{"formula": "chlorinated (-111) facet of m-HfO2 carrying 9.2 Cl per square nanometre", "case": "reaction Hf(acnac)3* + Cl* → Hf vacancy + HfCl(acnac)3(g) (acnac = 4-iminopent-2-en-2-olate) at a top Hf atom (originally bonded to 4 O and 3 Cl), 1.31 nm² supercell", "xc": "rev-vdW-DF2//r2SCAN+rVV10", "remark": "not checked against measurements; includes the strain of a crowded layer; may include a rearrangement of the surface", "desorption energy of the etch product [eV]": 1.77}
{"formula": "CuCl2 surface with (001) orientation", "case": "reaction Cu(CF3COO)2* → Cu vacancy + Cu(CF3COO)2(g) at a top Cu atom (originally bonded to 4 Cl), 1.67 nm² supercell", "xc": "rev-vdW-DF2//r2SCAN+rVV10", "remark": "not checked against measurements; a lower magnetic state may exist; its electronic state is in doubt", "desorption energy of the etch product [eV]": 1.96}